First-principles data

| formula | case | functional | remark | ⁶⁷Zn C_Q [MHz] |
|---|---|---|---|---|
| amorphous InGaZnO4 | Zn atom (bonded to 4 O; 3.93 Å from the defect) at an O vacancy (charge 0; the missing O was bonded to 1 In and 3 Zn; nearest metals In at 1.5 Å, Zn at 2.0 Å, Zn at 2.1 Å, Zn at 2.2 Å and Ga at 3.9 Å) | LAK on r2SCAN geometries | such values missed their lab check; a learned potential made the glass | 15.0 |